Calculated properties

[vdW-DF] BiLa₂ (space group I4/mmm): mean density of states in a window of roughly ±0.4 eV centred on E_F = 1.231 states/eV per atom
[DFT (PBE)] rock-salt scandium arsenide: mean density of states in a window of roughly ±0.4 eV centred on E_F = 0.146 states/eV per atom
[AM05] cubic rhenium trioxide, -2% (111) biaxial strain (remark: doubtful): mean density of states in a window of roughly ±0.2 eV centred on E_F = 0.209 states/eV per atom
[r2SCAN meta-GGA] cubic titanium carbide, +1.6% (001) biaxial strain: ρ(300 K) = 13.4 μΩ cm [experiment: unstrained TiC (NaCl type, Fm-3m): resistivity 50 μΩ cm]